According to optB88-vdW//rev-vdW-DF2, the reaction cyclo[CH(SiI)CHCHCHCH]* → (Cp)* + SiI* on Ni/Si-terminated NiSi(010) (axes b < a < c) (remark: the same calculation in rev-vdW-DF2 missed its lab check) has an energy barrier for the surface reaction from the adsorbed initial state of 0.66 eV.
At the HSE06 on r²SCAN geometries level, an In atom (bonded to 6 O; 3.93 Å from the defect) at an O vacancy (charge 0; the missing O was bonded to 2 Ga; nearest metals Ga at 1.7 Å, Ga at 1.7 Å, Zn at 2.7 Å, Ga at 2.9 Å and Zn at 3.1 Å) in amorphous In-Ga-Zn oxide (In:Ga:Zn = 1:4:1) (remark: such values missed their lab check, which had only other elements; a learned potential made the glass) shows a ¹¹⁵In C_Q of 110 MHz.
At the r²SCAN on r²SCAN+rVV10 geometries level, a C atom (bonded to 3 H and Pt; C-Pt 2.03 Å) of intact adsorbed Pt(MeCp)Me3 on bare GaAs(110) (coverage 0.74 per nm²) (remark: partly dissociated, with a bond stretched by over 18%; less sure, as electrons probably drifted into a level that the hole pulls down) shows a net Bader charge of the core-ionized carbon atom, core-hole charge included of -1.03 e and a number of electrons gained by the adsorbate on core-hole formation from Bader analysis, which overestimates the charge transfer of 0.28.
According to DD-PBE0, an O vacancy in amorphous In-Sn oxide (In:Sn = 9:1) (mean over sites, Fermi level at the conduction band minimum, against ½O2) (remark: a learned potential made the glass; not checked against measurements; some of its traps are shallow in r2SCAN, and may ionise in a larger cell; at some sites another trap is over 1 eV lower) has a charged-state formation energy (q = 0) of 3.60 eV.
According to RPBE on rescaled rev-vdW-DF2 geometries, Si/Ti-terminated TiSi(210) with one Ti atom 3.1 Å below the surface replaced by B (axes b < c < a, B relaxes off the site) (remark: the same calculation in rev-vdW-DF2 missed its lab check on pure metals; metastable, as the impurity lies lower away from the site) has a substitutional incorporation energy (B source: gaseous BH3 minus 3/2 H2, Ti sink: crystalline Ti) of 3.54 eV and an energy change on moving the impurity to this site from an equivalent site 5.1 Å below the surface of 0.63 eV.
According to LC-ωPBE-D3(BJ)/SMD//B3LYP-D4 with no outer waters and a literature proton hydration energy, the acid–base equilibrium [Zn(C2H3N3)2(H2O)4]²⁺ ⇌ H⁺ + [Zn(C2H2N3)(C2H3N3)(H2O)4]⁺ in aqueous medium (ligand, in any protonation state: 1,2,4-triazole) (remark: the same calculation in ωB97M-V/SMD missed its lab check; the method's mean absolute error on like measurements is 4.1 log units) has an acid dissociation exponent at 25 °C of 7.8.
At the r²SCAN+rVV10 level, (001)-oriented polar orthorhombic Hf0.5Zr0.5O2 (space group Pca2_1) between short-circuited oxygen-terminated RuO2(100) electrodes (10 cation planes thick, ordered alloy, rutile RuO2 strained to fit the film, abrupt single-domain model, polarization counted from cubic fluorite) (remark: not checked against measurements; sensitive to spin) shows an out-of-plane electric field E_z inside the film (negative if antiparallel to P) of -7.2 MV/cm.
According to HSE06, a complex of a nitrogen dopant on an oxygen site and a nitrogen dopant on an oxygen site (NO–NO) in o-HfO2 (space group Pca2_1, #29) (charge +1, spin 1/2, on the O site with 3 Hf at a mean 2.10 Å and the O site with 3 Hf at a mean 2.10 Å, about C1 symmetry, nucleus: Hf with 6 O at 2.04 to 2.25 Å and 1 N at 2.35 Å, 3.2 Å from the atom with the most spin) (remark: the electron may be partly the host's own; the isotropic part lacks core polarization) has an A_iso(¹⁷⁷Hf) of 78.6 MHz and a ¹⁷⁷Hf dipolar HFC A_dip (A∥ = A_iso + 2A_dip) of 5.54 MHz.
At the RPBE//r²SCAN+rVV10 level, the reaction Zr* + 4 F* + 2 HBr(g) → Zr vacancy + ZrF2Br2(g) + 2 HF(g) at a top Zr atom (originally bonded to 6 F) on amorphous ZrF4 (1.39 nm² cell) (remark: r2SCAN+rVV10 missed its lab check on which materials etch; one site of one small amorphous model) shows an overall reaction energy, normalized per atom removed of 1.80 eV.
According to HSE06, Si on C's site near the interface of SiO2 on 4H-SiC(1-100) (1.9 Å into the 4H-SiC from interface 1, at a site bonded to 4 Si) (remark: one site in one model; this method missed its lab check) has a U_eff (q = +1) of 0.71 eV.
At the PBEsol ΔSCF on r²SCAN+rVV10 geometries level, a surface O atom (bonded to Cu, and to C and Ga of the adsorbate; 1.1 Å above the adsorbate-free surface's top heavy atom) beside reacted GaMe3 (split into C2H6Ga (on O) and CH3O (with O from the slab, with no bond to the surface)) on bare Cu2O(111) surface (coverage 0.81 per nm²) (remark: its lab check passed, but had no case like this; another termination may be more stable; the surface is metastable, as it has a lower form; includes a rearrangement of the slab; other products may be lower) shows an O 1s BE (vs. E_vac of the adsorbate-free surface, one-point calibration to experiment) of 536.70 eV and an O 1s binding energy shift relative to the substrate peak of 0.69 eV.
At the r²SCAN ΔSCF on HSE06 geometries level, an N atom (bonded to 2 Si at 1.68 to 1.72 Å and 1 Al at 1.86 Å; bonded to the added Al; 2.9 Å into the amorphous Si3N4 from the interface) at a Si dangling bond (backed by three N) with Al in place of the Si (charge -1; spin moment 1 μB; 2.1 Å into the amorphous Si3N4 from the interface) in a stack of SiO2 film on Si3N4 (remark: atoms' shifts narrowly missed their lab check; one small model of the interface; the mean of any spin-split line) shows a N 1s core-level shift with respect to the mean binding energy in the interior of a-Si3N4 without the defect of -1.72 eV.